Calculated properties

At the AM05+U+SOC level, hexagonal Sc₂AuZnSi₂ (space group P6̄m2) shows a DOS near EF (about ±0.2 eV) of 0.548 states/eV per atom. At the WC+SOC level, trigonal Ru₂NiAl₃ (space group P3̄m1) (at 5 GPa) shows a DOS near EF (about ±0.2 eV) of 0.228 states/eV per atom.